{"compound": "alpha-trisilicon tetranitride", "space_group": "P31c, #159", "system": "germanium dopant on a silicon site (Ge_{Si}), Wyckoff 6c, CN = 4 (N), d_avg = 1.74 Å", "method": "r²SCAN", "distance between Ge and its nearest neighbor N in the -2 charge state [Å]": 1.99, "off-centre displacement of the Ge atom at charge -2 [Å]": 1.61}
{"compound": "Si2CN4", "space_group": "Aea2", "system": "Ge on C's site", "method": "HSE", "remark": "this charge state isn't settled", "distance between Ge and its nearest neighbor N in the +1 charge state [Å]": 1.69, "off-centre displacement of the Ge atom at charge +1 [Å]": 1.01, "distance between Ge and its nearest neighbor N in the 0 charge state [Å]": 1.65, "off-centre displacement of the Ge atom at charge 0 [Å]": 0.19, "distance between Ge and its nearest neighbor N in the -1 charge state [Å]": 1.72, "off-centre displacement of the Ge atom at charge -1 [Å]": 0.64}
{"compound": "c-boron nitride", "system": "germanium dopant on a boron site (Ge_{B})", "method": "r²SCAN", "distance between Ge and its nearest neighbor N in the +1 charge state [Å]": 1.76, "off-centre displacement of the Ge atom at charge +1 [Å]": 0.00}
{"compound": "sinoite (disilicon dinitride oxide)", "system": "germanium dopant on a silicon site (Ge_{Si})", "method": "DD-RSH-CAM", "remark": "this charge state isn't settled", "distance between Ge and its nearest neighbor N in the -4 charge state [Å]": 1.97, "off-centre displacement of the Ge atom at charge -4 [Å]": 1.47}
{"compound": "orthorhombic tritantalum pentanitride", "system": "germanium dopant on a tantalum site (Ge_{Ta}), site 8f (6 × N, mean bond length 2.09 Å)", "method": "HSE", "remark": "this charge state isn't settled", "distance between Ge and its nearest neighbor N in the +3 charge state [Å]": 1.90, "off-centre displacement of the Ge atom at charge +3 [Å]": 0.29, "distance between Ge and its nearest neighbor N in the +2 charge state [Å]": 1.88, "off-centre displacement of the Ge atom at charge +2 [Å]": 0.30, "distance between Ge and its nearest neighbor N in the -1 charge state [Å]": 1.85, "off-centre displacement of the Ge atom at charge -1 [Å]": 0.14}